According to N12, a neutral Al vacancy in BaZn2Al in R-3m (32-atom cell, from the pure elements) (remark: doubtful: it includes the strain energy of another functional's geometry) has a defect formation energy of 1.02 eV. According to DFT (r2SCAN), Ca4Ta4SO13 in Pmm2 (middle pair) has an interaction energy of the pair (negative for attraction) of -2.236 eV. At the hybrid DFT (HSE06) level, the (001) tetragonal MgRh₄Ge₆ surface in I4̄2m (t_film = 4.5 Å) shows a calculated band gap of 0.00 eV. At the DFT (r2SCAN) level, rhombohedral Ta₃V₃FeIr in R3 shows a density of 13.26 g/cm³, a mean distance to the nearest neighbour of 2.499 Å, a lattice constant a of 6.930 Å, a lattice constant c of 8.528 Å, a mean distance from V to its 14 nearest neighbours of 2.848 Å and a mean distance from Ta to its 14 nearest neighbours of 2.856 Å. At the DFT (LDA) level, the (100) surface of Ga3Al2P5 in Imm2 (7.7 Å film) shows an ionization potential of 5.72 eV. At the rVV10 level, As substituting for S (4-fold site) in BiSbOS2 in Cmme (1 in 12) (remark: doubtful) shows a substitution energy of 1.34 eV. At the DFT-PBEsol level, the (100) surface of TiPt3 in I4/mmm (5.8 Å film) shows a density of states within about 0.2 eV of the Fermi level of 1.067 states/eV per atom. At the SCAN+rVV10 level, monoclinic SrMg₃ZnO₅ in Cm (remark: doubtful: it includes the strain energy of another functional's geometry) shows an energy of mixing from SrMg4O5 and SrZn4O5 in the C2/m structure of -12.38 meV/atom. According to B3PW91, a neutral Nb-on-As antisite (next to 6 Nb) in TaNb7As3P5 in C2 (32-atom cell) (remark: doubtful) has a calculated widest gap near the Fermi level of 0.459 eV and a calculated gap between filled and empty levels of 0.459 eV. According to rVV10, a sheet of monoclinic ZrTeS₄ in C2/m (3 layers thick) (remark: doubtful) has a mean electron mass of 0.21 electron masses. At the hybrid DFT (HSE06) level, the point defect H_{O} (site 1 of 2) in ScAlO₃ perovskite (site fraction 1/24) shows a calculated widest gap near the Fermi level of 5.325 eV, a calculated gap between filled and empty levels of 1.051 eV, a net spin moment of the cell of 1 μB and a largest spin moment on one atom of 0.477 μB. At the SCAN level, the point defect V_{Al}× in huntite-type YbAl₃B₄O₁₂ (supercell size: 40 atoms) (remark: 4f moments left out) shows a net spin moment of the cell of 3 μB and a largest spin moment on one atom of 0.457 μB. According to N12, monoclinic Ga₆Al₉As₂P₁₀Sb₃ in C2 (mid pair) (remark: doubtful: the reference from which the result counts may be unsound) has an interaction energy of the pair (negative for attraction) of 0.048 eV. According to hybrid DFT (HSE06), the point defect Br_{O} in trigonal Sc₉In₃O₂ in P3̄m1 (site fraction 1/4) has a substitution energy of 5.86 eV. At the hybrid DFT (HSE06) level, the (112̄0) trigonal BeZnTe₂ surface in P3m1 (t_film = 8.2 Å) shows a mean distance to the nearest neighbour of 2.450 Å, a distance between the film's outermost nuclei of 6.904 Å and a shortest distance between two atoms of 2.365 Å. According to DFT-PBEsol, the point defect Kᵢ× in monoclinic KLuW₂O₈ in C2/c (24-atom supercell, elemental reference states) has a defect formation energy of 2.07 eV. At the r²SCAN+rVV10 level, orthorhombic Ta₂RuCo₂Ni₃ in Amm2 shows a net moment of 0.22 μB per atom. According to DFT (r2SCAN), the point defect V_{Mn}× in orthorhombic Mg₃MnO₄ in Cmmm (32-atom supercell, elemental reference states) has a defect formation energy of 2.03 eV. At the revM11 level, the point defect Nb_{V} in monoclinic Y₂VO₅ in C2/c (site fraction 1/4) shows a calculated gap between filled and empty levels of 8.724 eV, a net spin moment of the cell of 4 μB and a largest spin moment on one atom of 1.821 μB. At the DFT (r2SCAN) level, the point defect V_{Co}× in monoclinic Ti₄CoBi₂ in C2/c (supercell size: 28 atoms) shows a mean outward shift of the defect site's first shell of neighbours of -0.067 Å and a largest shift of a host atom of 0.107 Å. At the r²SCAN+SOC level, the (110) monoclinic Ag₄Zn₂Ga₅ surface in C2/m (t_film = 8.7 Å) shows a density of states within about 0.2 eV of the Fermi level of 0.271 states/eV per atom. According to hybrid DFT (HSE06), the (100) double perovskite Sr₂CoWO₆ surface in I4/m (t_film = 5.5 Å) (remark: not the ground state) has a calculated band gap of 3.65 eV. According to DFT (r2SCAN), the point defect V_{Se}× (site 1 of 6) in triclinic Cd₅Hg₃Se₆Te₂ in P1 (supercell size: 32 atoms) has a mean outward shift of the defect site's first shell of neighbours of -0.095 Å and a largest shift of a host atom of 1.696 Å. At the hybrid DFT (HSE06) level, cubic Ra₂ScSbO₆ in Fm3̄m shows a calculated widest gap near the Fermi level of 5.176 eV and a calculated gap between filled and empty levels of 5.176 eV. According to DFT (r2SCAN), the point defect V_{Ca}× (next to 6 Ba and 6 Ca) in tetragonal Ba₄Ca₅ in I4/mmm (supercell size: 27 atoms) has a mean outward shift of the defect site's first shell of neighbours of -0.018 Å and a largest shift of a host atom of 0.286 Å. According to rev-vdW-DF2, orthorhombic Pt₃Sn₂ in Cmcm has a density of states within about 0.4 eV of the Fermi level of 0.396 states/eV per atom. At the DFT-PBEsol level, the (001) surface of LaPb in I41/amd (5.5 Å film) shows a surface energy of 0.61 J/m². According to HSE12, the (110) tetragonal La₂ZnIn surface in P4/mmm (t_film = 10.6 Å) (remark: doubtful: the cells may differ in a second way, such as a distortion that only some of them made, so their differences needn't come from the stated change) has a work function of 3.02 eV. At the AM05 level, the point defect Pt_{Pd} (9-fold site) in orthorhombic Pd₃Te₂ in Cmcm (5.56% Pt doping) shows a density of states within about 0.4 eV of the Fermi level of 0.556 states/eV per atom. At the DFT (r2SCAN) level, the (101̄1) rhombohedral Ag₇In₆ surface in R3̄m (t_film = 14.4 Å) shows a density of states within about 0.2 eV of the Fermi level of 0.266 states/eV per atom. According to BEEF-vdW, the point defect Bi_{Sn} (site 2 of 2) in tetragonal MgSn₃ in I4/mmm (site fraction 1/24) has a density of states within about 0.4 eV of the Fermi level of 0.502 states/eV per atom. According to DFT (r2SCAN), the point defect V_{Te}× (site 1 of 2) in triclinic La₆GeP₂Te₃ in P1̄ (supercell size: 36 atoms) has a density of states within about 0.4 eV of the Fermi level of 0.457 states/eV per atom.